DFT results

We ran HSE06 on r2SCAN geometries on an O atom (bonded to 1 In and 2 Ga; 3.48 Å from the defect) at interstitial H (charge -1; as a hydroxyl; nearest metals Ga at 2.4 Å, In at 2.5 Å, In at 2.6 Å, In at 2.8 Å and Ga at 3.0 Å) in InGaZnO4 in a low-density amorphous state at 4.75 g/cm³ (remark: such values missed their lab check; a learned potential made the glass; it may ionize in a larger cell; metals trap two of the electrons, and in HSE06 such forms are almost never as stable as charge +1) and found that its NQCC C_Q for ¹⁷O is 4.60 MHz.